Within PBEsol, Si substituting for Be in wurtzite BeO in P63mc (1 in 24) is found to have a substitution energy of 6.8 eV. Within r²SCAN, selenium-site tellurium (site 1 of 2) in Y8C3NSe4 in R-3m (site fraction 1/8) is found to have a substitution energy of 1.6 eV. Indium-site magnesium (13-fold site) in In8GaSn6 intermetallic in R-3 (site fraction 1/16) was studied in HSE06, where its substitution energy equals -0.2 eV. Ca substituting for Zn in InGaZnO4 in R3m (1 in 4) was studied in MACE-MPA-0 (machine-learned potential), where its substitution energy equals -2.8 eV. Tin-site indium (next to 4 S and 2 Te) in Sn3PtS6Te2 in Cm (site fraction 1/12) was studied in r²SCAN, where its substitution energy equals -0.1 eV. Within HSE06, aluminum-site manganese in L10 titanium aluminide (site fraction 1/16) (remark: doubtful: it includes the strain energy of another functional's geometry) is found to have a substitution energy of 2.5 eV. Po substituting for Se (next to 1 Be) in MgBeSe2 in Cm (1 in 24) was studied in vdW-DF-cx (remark: doubtful: it includes the strain energy of another functional's geometry), where its substitution energy equals 1.9 eV. Bismuth-site antimony in rhodium bismuth sulfide RhBiS in P213 (site fraction 1/8) was studied in PBEsol, where its substitution energy equals -0.4 eV. Strontium-site barium (18-fold site) in Sr3Ag9In2 intermetallic in C2/m (site fraction 1/6) was studied in PET-OMAD-S (machine-learned potential), where its substitution energy equals -0.1 eV. Tellurium-site bromine (site 1 of 3) in Ga8Te3Se4S in P1 (site fraction 1/6) was studied in LDA (remark: doubtful: it includes the strain energy of another functional's geometry), where its substitution energy equals 0.0 eV. Within r²SCAN, zinc-site indium in lanthanum rhodium zinc phosphide La2Rh3ZnP4 in P-4m2 (site fraction 1/4) (remark: doubtful) is found to have a substitution energy of 0.7 eV. Barium-site europium in Ba3Au4Al4 intermetallic in I-42m (site fraction 1/9) was studied in r²SCAN (remark: doubtful: it includes the strain energy of another functional's geometry), where its substitution energy equals -0.2 eV. Within r2SCAN+SOC, silver-site lithium (next to 9 Ag and 1 Sc) in ScAg5 intermetallic in P4/mmm (site fraction 1/20) (remark: doubtful: it includes the strain energy of another functional's geometry) is found to have a substitution energy of -0.3 eV. Mo substituting for W in WMn2Si in Fm-3m (1 in 8) was studied in HSE06, where its substitution energy equals 0.1 eV. Aluminum-site silicon (3-fold site) in Ga2AlN2As in P3m1 (site fraction 1/6) was studied in PET-MAD-S 1.6 (machine-learned potential), where its substitution energy equals 2.6 eV. Zinc-site sodium in rock salt zinc oxide in Fm-3m (site fraction 1/27) was studied in LDA (remark: doubtful: it includes the strain energy of another functional's geometry), where its substitution energy equals 0.2 eV. Zinc-site aluminum in SrIrZn2 intermetallic in P63/mmc (site fraction 1/16) was studied in PBEsol, where its substitution energy equals -0.7 eV. Within HSE06, tellurium-site phosphorus in scandium ruthenium telluride Sc6RuTe2 in P31m (site fraction 1/6) is found to have a substitution energy of -0.6 eV. Within N12, nickel-site cobalt in Mn2Rh9Ni intermetallic in P4/mmm (site fraction 1/4) (remark: doubtful: it includes the strain energy of another functional's geometry) is found to have a substitution energy of -0.1 eV. Silicon-site aluminum (site 1 of 2) in Mo4Co4GeSi3 in C2 (site fraction 1/9) was studied in HSE06, where its substitution energy equals 0.2 eV. Aluminum-site zinc in chromium iron aluminum boride CrFe2AlB4 in Pmmm (site fraction 1/4) was studied in PET-OMat-S (machine-learned potential), where its substitution energy equals 0.7 eV. Within HSE06, Cd substituting for Li in Li2BaMg2Si2 in R-3m (1 in 14) is found to have a substitution energy of 0.5 eV. Within HSE06, selenium-site antimony (5-fold site) in La4MnOSe6 in P63mc (site fraction 1/12) (remark: doubtful: it includes the strain energy of another functional's geometry) is found to have a substitution energy of 2.9 eV. Within AM05, silicon-site antimony in TiSiC2 in P63mc (site fraction 1/8) (remark: doubtful: it includes the strain energy of another functional's geometry) is found to have a substitution energy of 2.8 eV. Within optPBE-vdW, silicon-site germanium in wurtz-kesterite copper zinc silicon sulfide (site fraction 1/4) (remark: doubtful: it includes the strain energy of another functional's geometry) is found to have a substitution energy of 0.9 eV. Within r²SCAN, Bi substituting for Ge in Pt2Ge in I4/mmm (1 in 8) is found to have a substitution energy of 1.8 eV. Within PET-MAD-S 1.6 (machine-learned potential), tantalum-site hafnium in TaCuGa2 intermetallic in P4/mmm (site fraction 1/8) is found to have a substitution energy of -0.9 eV. Within SCAN+rVV10, magnesium-site beryllium in chalcopyrite magnesium silicon phosphide in I-42d (site fraction 1/10) (remark: doubtful: it includes the strain energy of another functional's geometry) is found to have a substitution energy of 0.9 eV. Antimony-site bismuth in cesium tin antimonide CsSnSb in P3m1 (site fraction 1/9) was studied in r²SCAN, where its substitution energy equals 0.2 eV. Within PBEsol, Sb substituting for Se (site 2 of 2) in Zn2SeTe in Pmm2 (1 in 6) (remark: doubtful) is found to have a substitution energy of 2.1 eV. Tantalum-site strontium (7-fold site) in tantalum boride Ta3B4 in Immm (site fraction 1/15) was studied in HSE06 (remark: doubtful: it includes the strain energy of another functional's geometry), where its substitution energy equals 5.9 eV. Within optB88-vdW, iodine-site bromine (site 1 of 2) in yttrium ruthenium iodide Y7RuI12 in R-3 (site fraction 1/24) (remark: doubtful: it includes the strain energy of another functional's geometry) is found to have a substitution energy of -0.4 eV.